Simulation summary

- a-InGaO (In:Ga = 1:1), O atom (neighbours Ga at 1.88 Å (which has 5 O), In at 2.15 Å (5 O), In at 2.16 Å (5 O), In at 2.33 Å (7 O)), melt-quench model no. 1, without defects: DFT (r2SCAN) (remark: not checked against measurements; a learned potential made the glass) ΔEB(O 1s, initial state) with respect to the pristine-film O average -0.07 eV